YTi2Si4 (Immm) | r²SCAN | d_NN(Si–Si) 2.36 angstrom | closest Ti–Si contact distance 2.52 angstrom | closest Y–Si contact distance 2.92 angstrom